DFT results

We ran r2SCAN meta-GGA on SrCaCr2O8 (space group I-4m2) and found that its strongest Raman line is 943 cm-1, its strongest Raman line percent of area is 23, its strongest Raman line efficiency is 190 ×10⁻⁹ per cm per sr, its total Raman efficiency is 860 ×10⁻⁹ per cm per sr and its mean electronic permittivity is 3.28.
When Y(SeO3)F (space group No. 11) is calculated with r2SCAN meta-GGA, the strongest Raman line is 866 cm-1, the strongest Raman line percent of area is 40, the strongest Raman line efficiency is 140 ×10⁻⁹ per cm per sr, the total Raman efficiency is 360 ×10⁻⁹ per cm per sr and the mean electronic permittivity is 2.81.